Calculated properties

Calculations on CsAgCdTe2 (Pnma) (temperature: 300) with HSE06+D3 yield a HSE06 lattice thermal conductivity κ_lat in the c direction at 300 K from the phonon Boltzmann equation of 0.65 W/(m·K).

With r²SCAN, we obtain for Ta16B15 (Cmm2) an elastic shear modulus of 215 GPa and a modulus of elasticity of 517 GPa.

Calculations on germanium selenide (P6_3mc) with HSE yield a net magnetization of 0.00 μB per atom.

Calculations on the (11-2) surface of Lu3BiMo2O12 (P2/c) with r2SCAN+U yield a surface energy γ of 0.95 J m-2.

With r²SCAN, we obtain for ordered CdSe1.5S0.5 (P2_1) an elastic shear modulus of 22 GPa and a modulus of elasticity of 59 GPa.

Calculations on K3BaYZrSb4 (P1) with r²SCAN yield a calculated density of 3.68 g/cc, an energy relative to the most stable decomposition products of 92 meV per atom and an E_coh per atom of 3.31 eV atom⁻¹.

Calculations on Nb4SiSb2 (I4/mcm) with r²SCAN yield an elastic shear modulus of 82 GPa and a modulus of elasticity of 203 GPa.

Calculations on yttrium platinum borocarbide (I4/mmm) with isotropic Eliashberg theory in PBEsol yield an isotropic Migdal–Eliashberg critical temperature of 16.0 K. Experiment gives it a superconducting temperature of 10 K (LuNi2B2C type).

Calculations on 2H-tungsten disulfide (temperature: 300, mass of: S, mass: 67.0) with Boltzmann equation in r2SCAN+rVV10, with S's mass set to 67 yield a relative coherence contribution to the lattice thermal conductivity at 300 K (BTE, r2SCAN, one element's mass changed) of 0.04 %, a 4-phonon to total scattering rate ratio τ_4ph⁻¹/τ_tot⁻¹ for heat-carrying modes with one element's mass rescaled (phonon BTE, r2SCAN, 300 K) of 2.4 %, a phonon MFP at 50% κL accumulation at 300 K from the r2SCAN BTE with the atomic mass of one element modified of 186.4 nm, a lattice thermal conductivity along the a axis at 300 K from the Boltzmann transport equation in r2SCAN with the atomic mass of one element changed of 85.47 W/(m·K), a κL along b at 300 K (r2SCAN, phonon BTE, modified mass for one element) of 85.47 W/(m·K) and a c-axis lattice thermal conductivity at 300 K from the Boltzmann transport equation in r2SCAN with the atomic mass of one element altered of 3.12 W/(m·K).

Calculations on Tl3AsS3 (R3m) with r2SCAN+rVV10 yield a bulk modulus B0 of 26 GPa.

Calculations on MgCrRhO4 (Imma) with r2SCAN+U yield a calculated density of 5.37 g/cc and an energy relative to the most stable decomposition products of -5 meV per atom.

Calculations on ReTcAlB2 (Cmcm) with r²SCAN yield a theoretical band gap of 0.00 eV.

With r²SCAN, we obtain for CoAl4 (Cmmm) a net magnetization of 0.00 μB per atom.

With GGA-PBEsol, we obtain for OsSb3 (Im-3) a cell volume per atom of 25.2 Å3/atom.

With r²SCAN, we obtain for Sc4HfTiN6 (C2) a principal plasma energy ratio ħω_p,mid/ħω_p,max of 0.99, an α_sol (flat surface) of 51 %, a daylight transmittance at a film thickness of 200 nm of 15 %, a localised surface plasmon Q factor (−ε1/ε2) for 555 nm light of 0.00, a reflectance R at λ = 555 nm of 8 % and a reflectance contrast between polarisations at 555 nm of 0 points.

With Boltzmann equation in r2SCAN, we obtain for Gd3ScO6 (Cmc2_1) a r2SCAN BTE coherent share of κ_lat at 300 K of 10.00 % and a mean relative phonon linewidth at 300 K (BTE, r2SCAN) of 2.50 %.

Calculations on Ra2HfO4 (Pnma) with HSE yield a formation energy from the elements of -2.94 eV atom⁻¹.

Calculations on Y4Cu2O7 (C2/m) with r2SCAN+U yield a formation energy from the elements of -3.10 eV atom⁻¹.

Calculations on the (01-1) surface of (BF3)(SOClF)(CF4)2 (P1) with r2SCAN+D4 yield a surface energy γ of 0.06 J m-2.

Calculations on VMo7 (P4/mmm) with r2SCAN with the coupling to phonons yield a r2SCAN electronic specific heat coefficient γ, including any spin-orbit correction of 12.67 mJ/(mol K²).

Calculations on YHf2N2 (R-3m) with r²SCAN yield a calculated density of 10.41 g/cc, an energy relative to the most stable decomposition products of 24 meV per atom, an E_coh per atom of 6.87 eV atom⁻¹ and a DOS(EF) of 0.37 per eV per atom.

With Meep, on r2SCAN, we obtain for LaSbO (P2_1/m) a dense-line contrast of the mask of 96.9 % and a mask-induced best-focus difference between two pitches of 7.3 nm.

With r²SCAN, we obtain for the (100) surface of Li2ZnGa (P-43m) a surface energy γ of 0.89 J m-2.

Calculations on defect chalcopyrite HgIn2Te4 (I-4) with G0W0 with spin-orbit coupling yield a theoretical band gap of 1.19 eV. When HgIn2Te4 (I-4) is measured, the band gap is 0.86 eV (defect chalcopyrite, 298 K, structure assignment uncertain).